{"formula": "the gas-phase dissociative ionization e⁻ + CrOCl3 → CrCl3 + O⁺ + 2 e⁻", "xc": "PBE0-D3(BJ)//ωB97X-D3(BJ)", "remark": "not checked against measurements", "0 K thermochemical threshold energy [eV]": 17.48}
{"formula": "molecule of O₂ occupying an interstice in an amorphous oxide of In and Ga in the atomic ratio 1:1", "case": "at a site beside a void where it rests at charge 0 as a triplet O2 molecule, with O bonded to no metal, and O bonded to no metal", "xc": "HISS", "remark": "a learned potential made the glass; not checked against measurements, and a related check on crystals missed; one site in one model", "effective U of the defect [eV]": 0.18}
{"formula": "Cl on O's site in amorphous In-Ga-Zn oxide (In:Ga:Zn = 1:2:1)", "case": "Fermi level at the conduction band minimum, against ½Cl2 and ½O2", "xc": "r²SCAN", "remark": "a learned potential made the glass; not checked against measurements; some of its traps are shallow in r2SCAN, and may ionise in a larger cell", "standard deviation of the formation energy over sites, charge state -1 [eV]": 0.52}
{"formula": "β-Ga₂O₃", "sg": "C2/m, No. 12", "case": "arsenic at the oxygen position, on the O site with 3 Ga neighbours at a mean 1.91 Å, net spin 0 μB at charge +3 and 1 μB at charge +2, in a metastable form at charge +3", "xc": "HISS", "remark": "it has rearranged away from the named sites; one charge is never the lowest (negative U); the host also self-traps holes; such values missed their lab check", "vertical emission energy for radiative capture of a hole by the defect in charge state +2 [eV]": 0.96, "vertical photoionisation energy for hole release from charge state +3 [eV]": 5.24}
{"formula": "α-cristobalite SiO2(101) with 4.9 single silanols per nm²", "case": "Br atom (in Br2H2HfN; bonded to Hf; one of 2 alike) of the adsorbed product of the step O-HfBr3* + NH3 → O-HfBr2(NH2)* + HBr (earlier: HfBr4 binds at O-H and loses Br as HBr), coverage 0.61 per nm²", "xc": "HSE06 ΔSCF on r2SCAN+rVV10 geometries", "remark": "not checked against measurements; the product may have lower forms", "Br 3d5/2 binding energy minus that of Br bonded to Hf in gaseous HfBr₄ [eV]": -1.19}
{"formula": "cyclo[C(C)CCHCHCH] adsorbed on Ir(211)", "xc": "RPBE//rev-vdW-DF2", "remark": "the same calculation in rev-vdW-DF2 missed its lab check", "E_f (vs. CH₄(g), H₂(g)) [eV]": 7.70}
{"formula": "gaseous isopropanol (iPrOH)", "case": "O atom (bonded to H and C), isolated molecule", "xc": "r2SCAN+rVV10", "bonded O–H distance [angstrom]": 0.96, "bonded O–C distance [angstrom]": 1.43}
{"formula": "gaseous SnCl2I⁻", "case": "singlet, anion of: dichloroiodotin", "xc": "ωB97X-D3(BJ)", "harmonic wavenumber of normal mode 1 of 6 in order of increasing frequency [cm-1]": 73, "harmonic wavenumber of normal mode 2 of 6 in order of increasing frequency [cm-1]": 83, "harmonic wavenumber of normal mode 3 of 6 in order of increasing frequency [cm-1]": 113, "harmonic wavenumber of normal mode 4 of 6 in order of increasing frequency [cm-1]": 176, "harmonic wavenumber of normal mode 5 of 6 in order of increasing frequency [cm-1]": 286, "harmonic wavenumber of normal mode 6 of 6 in order of increasing frequency [cm-1]": 305}